Calculated properties

a fit to the RPA's screening (on r2SCAN's bands) predicts that HfNaO<sub>6</sub>SbSr (F-43m) has an inverse range of the screening of 1.41 Å⁻¹.